Calculated properties

compound	case	functional	remark	result
H in an interstitial position in amorphous In-Ga-Sn-Zn oxide (In:Ga:Sn:Zn = 2:1:1:2)	E$_F$ at the CBM, referenced to ½H$_2$	HISS	a learned potential made the glass; not checked against measurements	standard deviation over sites of the formation energy (charge +1) 0.28 eV; standard deviation over sites of the formation energy (charge -1, counting only the hydride at -1) 0.35 eV
amorphous gallium zinc oxide (1:2 Ga:Zn) with one O replaced by Cl	E$_F$ = E$_{CBM}$, μ referenced to ½Cl$_2$ and ½O$_2$	HISS	a learned potential made the glass; not checked against measurements; some of its traps are shallow in r2SCAN, and may ionise in a larger cell	standard deviation over sites of the formation energy (charge -1) 0.62 eV
H_i defect in amorphous In-Sn-Zn oxide, cation ratio In:Sn:Zn = 1:1:1	E$_F$ at the CBM, referenced to ½H$_2$	r²SCAN	a learned potential made the glass; not checked against measurements; some of its traps are shallow in r2SCAN, and may ionise in a larger cell	standard deviation over sites of the formation energy (charge -1) 0.46 eV
O vacancy capturing one H in amorphous In-Sn-O (In:Sn = 1:1)	E$_F$ = E$_{CBM}$, μ referenced to ½O$_2$ and ½H$_2$	DD-PBE0	a learned potential made the glass; not checked against measurements; some of its traps are shallow in r2SCAN, and may ionise in a larger cell; at some sites another trap is over 1 eV lower	standard deviation over sites of the formation energy (charge -1) 0.83 eV
interstitial H in amorphous Sn-Zn oxide (Sn:Zn = 2:1)	Fermi level at the conduction band minimum, against ½H2	HSE06 (relaxed in HSE06)	a learned potential made the glass; not checked against measurements; some of its traps are shallow in r2SCAN, and may ionise in a larger cell	standard deviation over sites of the formation energy (charge -1) 0.59 eV
Cl on O's site in amorphous InGaZnO4 of low density (5.24 g/cm³)	Fermi level at the conduction band minimum, against ½Cl2 and ½O2	HSE06 (relaxed in HSE06)	a learned potential made the glass; not checked against measurements	standard deviation over sites of the formation energy (charge +1) 0.26 eV